[DFT-r2SCAN] Ru-Rh-Co compound Ru₃Rh₃Co₂ in R3̄m, #166, (112̄0) surface plane, 6.6 Å film: electronic DOS in a window of about ±0.2 eV centered on the Fermi energy = 1.158 states/eV per atom, spin polarization near the Fermi level = -10.56 %, largest atomic spin magnetic moment = 2.146 μB